Calculated properties

DFT (r2SCAN) predicts that a neutral P vacancy (site 1 of 5) in B6P5As in Cm (24-atom cell) (remark: doubtful: the cell, or its vacuum, may be too small for this result) has an average nearest-neighbor outward relaxation at the defect site of 0.591 angstrom and a maximum host-atom displacement of 0.762 angstrom.
DFT (r2SCAN) predicts that a neutral Rh vacancy (5-fold site) in Sr2Rh3PtGa4 in P-4m2 (30-atom cell) has an average nearest-neighbor outward relaxation at the defect site of 0.039 angstrom and a maximum host-atom displacement of 0.163 angstrom.